Within r2SCAN+D3(BJ), monoclinic ordered AsSeI0.25Br0.75 (space group Cm) is found to have a crystallographic density Dx of 4.912 g/cm^3, an average nearest-neighbor distance of 2.605 Å, a cell length a of 12.99 Å, a cell length b of 7.625 Å, a c-axis lattice parameter of 9.227 Å and a cell angle beta (conventional cell) of 133.4 °.
Within WC, cubic AgRuZn2 (space group Fm-3m) is found to have a N(E) within ~0.2 eV of EF of 0.341 states/eV per atom and a mean magnitude of the group velocity on the Fermi surface of 5.640 10⁵ m/s.
Experiment gives Mg0.5Zn0.5O (alloy) a band gap of 4.5 eV (film, metastable solid solution). Within r2SCAN0, MgZnO2 (space group P3m1) is found to have a calculated band gap Eg of 4.57 eV.
cubic FeIr7 (space group Fm-3m) (at a pressure of 10 GPa) was studied in r²SCAN (remark: not the ground state), where its volume per atom equals 13.7 Å³/atom.
Within r²SCAN, thortveitite (scandium pyrosilicate) (under biaxial strain of +3% in the (100) plane, other dimensions fixed) is found to have a calculated minimum vertical band gap of 4.699 eV.
orthorhombic ordered Mg0.2Hg0.4Zn0.4S (space group Imm2) was studied in PBEsol+D3(BJ), where its volume per atom equals 22.0 Å³/atom.
Within GGA-PBEsol, rhombohedral ordered In0.25Al0.75P0.5Sb0.5 (space group R3m) (under biaxial strain of +1.5% in the (0001) plane, other dimensions fixed) is found to have a lowest ω_opt(Γ) (< 0 if imaginary) of 41.82 cm-1.
monoclinic ordered Cd0.4Hg0.6S0.2Te0.8 (space group Cm) was studied in r2SCAN+D3(BJ)-ATM, where its formation enthalpy equals -0.33 eV atom⁻¹.
TiAl3-type Ga3Nb (under uniaxial strain of +0.8% in the [001] direction) was studied in r²SCAN (remark: without LO-TO splitting), where its highest optical phonon frequency at Γ equals 250 cm-1.
BeCu2SnSe2S2 (space group C2) was studied in r2SCAN-L, where its orientationally averaged effective hole mass (harmonic average) equals 0.333 m₀ and its ΔE_mix vs. I-4 BeCu2SnSe4 and I-4 BeCu2SnS4 equals 6.936 meV per atom.
cubic Cu2In (space group Fd-3m) was studied in HISS, where its calculated band gap Eg equals 0.00 eV.
tetragonal ordered Mg0.6Hg0.4O (space group I4/mmm) was studied in PET-OMAD-S (machine-learned potential), where its lowest ω_opt(Γ) (< 0 if imaginary) equals 24.86 cm-1.